Computed values

Within DD-RSH-CAM, interstitial C in alpha-Si3N4 (space group P31c) (remark: a lower state may be missing; this method missed its lab check) is found to have a lowest stable charge state q of -2 e.